DFT results

formula  space group  system  theory  remark  result
GaN (gallium nitride)  -  As–Sc complex (AsN–ScGa), defect charge +2, total spin 1, approximate point group Cs  PBEsol on HSE06 geometries  -  summed spin population Σρ(As) 0.61 electrons; summed spin population Σρ(Ga) 0.22 electrons; summed spin population Σρ(N) 1.16 electrons; summed spin population Σρ(Sc) 0.01 electrons
transition state in the aqueous oxidation of the Si-Ge bond of Si(GeH3)(OH)2-GeH3 (a cluster model of SiGe) by H2O2  -  no further explicit waters, etchant at 1 mol/L, one-step oxidation; at this point: Si-O forms, Ge-O forms, Si-Ge breaks, O-O breaks and H transfer  B3LYP-D4/C-PCM  -  Si–Ge distance to the leaving group 2.535 Å; imaginary frequency (absolute value) 545 cm^-1; length of the partially formed Si-O bond 1.949 Å; angle of the bond being formed to the leaving-group bond 71 °
elementary step Ru(CH$_2$CHCHCH$_2$)(CO)$_3$* + O* ⟶ Ru(CH$_2$CHCHCH)(CO)$_3$* + OH* on O-precovered Ru(0001) at 10.1 O per nm²  -  periodic surface cell of 1.59 square nanometres  rev-vdW-DF2  this method missed its lab check on clean surfaces' barriers; a ligand is bound by another atom than usual  E$_{act}$ vs. separately adsorbed reactants 1.72 eV
NH$_2$/NH-terminated a-Si$_3$N$_4$ (4.3 NH$_2$ nm⁻², 4.3 NH nm⁻²)  -  C atom (in a molecule with no bond to the surface; bonded to 3 H and Si; one of 2 alike) of intact adsorbed SiMe2(NMe2)2, adsorbed at an areal density of 0.86/nm²  r²SCAN ΔSCF on r²SCAN+rVV10 geometries  its lab check passed, but had no case like this; one small patch, and a learned potential made the glass; the surface is metastable, as it has a lower form  BE(C 1s) relative to E$_{vac}$ of the surface prior to adsorption (single-line experimental calibration) 289.01 eV
ZnO (P63mc) with Ge on 6.25% of the Zn sites (2.6×10²¹ cm⁻³)  -  periodic array of neutral dopants, at the undoped r2SCAN lattice, site symmetry m, no spin-orbit coupling  LAK on r²SCAN geometries  not checked against measurements  shift of the lowest VBM sublevel (doped − undoped) -0.189 eV; Bloch spectral weight of the lowest level of the split VBM 16 %; E$_v$(doped) − E$_v$(undoped) for the second-lowest sublevel of the split edge -0.050 eV; second-lowest-sublevel spectral weight of the split valence band edge E$_v$ 36 %; doping-induced shift of the third-lowest split valence band edge level -0.001 eV; spectral weight of the third-lowest level of the split top of the valence band 13 %
SiH$_3$CH$_3$(ads) → SiH$_2$CH$_3$(ads) + H(ads) on Mo$_3$Si(110) (Si termination, Si precoverage 8.9 nm⁻²)  -  periodic surface cell of 1.35 square nanometres  optB88-vdW//rev-vdW-DF2  the same calculation in rev-vdW-DF2 missed its lab check on clean surfaces' barriers; the barrier may be too low, as DFT didn't follow the whole path  activation energy from the adsorbed reactant 0.52 eV; reverse barrier referenced to the products adsorbed separately 1.33 eV; transition-state energy referenced to the vapour-phase reactant 0.05 eV
hydroxyl-covered α-Al$_2$O$_3$(0001) bearing 5.1 bridging and 5.1 terminal OH per nm²  -  surface O atom (bonded to 3 Al; accepting an H bond from O; 2.4 Å below the adsorbate-free surface's top heavy atom) beside intact adsorbed MeOH, adsorbed at an areal density of 0.73/nm²  HSE06 ΔSCF on r²SCAN+rVV10 geometries  a bond of the surface opens  BE(O 1s) relative to E$_{vac}$ of the surface prior to adsorption (single-line experimental calibration) 536.38 eV; O 1s BE shift from the substrate signal -0.11 eV
HfO2  Pca21  Mg on Hf's site next to Ta on Hf's site, charge -2, spin 1/2, about C1 symmetry, nucleus: O with 2 Hf at 2.04 to 2.11 Å and 1 Ta at 2.13 Å, 2.13 Å from the atom with the most spin  HSE06  the electron may be partly the host's own  ¹⁷O hyperfine coupling (A$_{xx}$ + A$_{yy}$ + A$_{zz}$)/3 -2.07 MHz; ¹⁷O anisotropic hfi parameter (A∥ − a)/2 -3.60 MHz; ¹⁷O quadrupole coupling constant 2.37 MHz; asymmetry parameter of the electric-field-gradient (EFG) tensor 0.42; integrated spin magnetization in the atom's Voronoi volume 0.041 electrons; net p-electron spin within the atom's projector augmented-wave sphere 0.008 electrons
hydroxylated α-cristobalite SiO$_2$(101) (single silanols, 4.9 OH/nm²)  -  reaction B-O-H* + GaMe3 → B-O-GaMe2* + CH4 (next cycle's ligand exchange; following O-H* + BCl3 → O-BCl2* + HCl and then O-BCl2* + H2O → O-BCl(OH)* + HCl and then O-BCl(OH)* + H2O → O-B(OH)2* + HCl; the grafted B is bonded to one O of the surface), computational cell spanning 1.63 nm^2  transition-state theory on HSE06-D3(BJ)//r²SCAN+rVV10  r2SCAN+rVV10 missed its lab check on barriers  lg(k/s⁻¹) for passage over the barrier from the adsorbed state at 300 °C 4.1; lg(k/s⁻¹) for passage over the barrier from the adsorbed state at 400 °C 5.4
bare Cu$_2$O (111) substrate  -  surface Cu atom (bonded to O, and to F of the adsorbate; 0.7 Å below the adsorbate-free surface's top heavy atom) beside reacted HF (split into F (on Cu) and H (on O)), adsorbed at an areal density of 0.81/nm²  HSE06 ΔSCF on r²SCAN+rVV10 geometries  its lab check passed, but had no case like this; another termination may be more stable; the surface is metastable, as it has a lower form; includes a rearrangement of the slab; other products may be lower; less sure for a transition metal in a compound  Cu 2p3/2 BE shift from the substrate signal -0.07 eV
bare Pnma-NiSi(010) (shortest cell edge along b)  -  surface Si atom (bonded to 4 Ni and Si, and to C of the adsorbate; level with the adsorbate-free surface's top heavy atom) beside intact adsorbed RuCp2, adsorbed at an areal density of 0.89/nm²  PBEsol ΔSCF on r²SCAN+rVV10 geometries  its lab check passed, but had no case like this; the thin slab distorts; the surface is metastable, as it has a lower form; partly dissociated, with a bond stretched by over 18%  Si 2p3/2 binding energy (referenced to the Fermi level, calibrated to one measured line) 99.67 eV; Si 2p3/2 BE shift from the substrate signal -0.10 eV
gas-phase abstraction Al(CH$_3$CH(CH$_3$)O)(CH$_3$)$_2$ + CF$_3$ → Al(CH$_3$C(CH$_3$)O)(CH$_3$)$_2$ + CHF$_3$  -  -  transition-state theory with Eckart tunneling on ωB97M-V//ωB97X-D3(BJ)  -  base-10 logarithm of the limiting high-pressure rate constant k$_∞$ in cm³ molecule⁻¹ s⁻¹ at 100 °C -16.1; base-10 logarithm of the limiting high-pressure rate constant k$_∞$ in cm³ molecule⁻¹ s⁻¹ at 200 °C -15.9; base-10 logarithm of the limiting high-pressure rate constant k$_∞$ in cm³ molecule⁻¹ s⁻¹ at 300 °C -15.7; base-10 logarithm of the limiting high-pressure rate constant k$_∞$ in cm³ molecule⁻¹ s⁻¹ at 400 °C -15.5